| compound | symmetry | method | result |
|---|---|---|---|
| gold(II) sulfate | P-1 | r2SCAN+rVV10 | 5d-projected electron count per Au site in the occupied bands 9.2; DOS-weighted average of E − E_VBM over occupied Au 5d states -2.98 eV; 3p-projected electron count per S site in the occupied bands 1.3; DOS-weighted average of E − E_VBM over occupied S 3p states -7.95 eV; 2p-projected electron count per O site in the occupied bands 4.8; DOS-weighted average of E − E_VBM over occupied O 2p states -4.96 eV |
| Au4CaCuMg2 | R-3m | r2SCAN | 3d-projected electron count per Cu site in the occupied bands 9.8; occupied Cu 3d band center relative to the Fermi level -2.50 eV; 5d-projected electron count per Au site in the occupied bands 9.8; occupied Au 5d band center relative to the Fermi level -4.87 eV |
| CoBr2·6H2O | C2/m | r2SCAN+U+rVV10 | 4p-projected electron count per Br site in the occupied bands 5.6; DOS-weighted average of E − E_VBM over occupied Br 4p states -0.95 eV |
| Cr2MnO8Te | Cmmm | r2SCAN+U | 5p-projected electron count per Te site in the occupied bands 1.2; DOS-weighted average of E − E_VBM over occupied Te 5p states -7.22 eV; 2p-projected electron count per O site in the occupied bands 5.0; DOS-weighted average of E − E_VBM over occupied O 2p states -4.13 eV |
| Sc5Co2Sb | I4/mcm | r2SCAN | 5p-projected electron count per Sb site in the occupied bands 4.1; occupied Sb 5p band center relative to the Fermi level -3.41 eV |
| BiC2GaSc4 | P-6m2 | r2SCAN | 3d-projected electron count per Sc site in the occupied bands 1.7; 4s-projected electron count per Ga site in the occupied bands 1.4; occupied Ga 4s band center relative to the Fermi level -5.48 eV; 4p-projected electron count per Ga site in the occupied bands 2.3; occupied Ga 4p band center relative to the Fermi level -1.51 eV; 2p-projected electron count per C site in the occupied bands 3.5 |
| Zr5CAs3 | P63/mcm | r2SCAN | 4p-projected electron count per As site in the occupied bands 3.7; occupied As 4p band center relative to the Fermi level -4.29 eV |
| Ti4GaAs | P4/mcc | r2SCAN | 3d-projected electron count per Ti site in the occupied bands 3.0; occupied Ti 3d band center relative to the Fermi level -1.22 eV; 4s-projected electron count per Ga site in the occupied bands 1.1; occupied Ga 4s band center relative to the Fermi level -6.80 eV; 4p-projected electron count per Ga site in the occupied bands 2.7; occupied Ga 4p band center relative to the Fermi level -2.60 eV |